First-principles data

Formula, System, Functional, Remark, Shortest bond length Mo-O [Å], Longest bond length Mo-O [Å], Shortest bond length Mo-Mo [Å], Longest bond length Mo-Mo [Å], Bond length Mo-F (to the adsorbate) [Å]
Mo(110)-(2×1) with 0.5 ML of O in threefold hollow sites, "surface Mo atom (bonded to 2 O and 10 Mo, and to F of the adsorbate; 1.1 Å below the adsorbate-free surface's top heavy atom) beside reacted SiF4 (split into F3Si (on O) and F (on Mo)), coverage 0.89 per nm²", r2SCAN+rVV10, other products may be lower, 2.03, 2.06, 2.63, 3.19, 2.40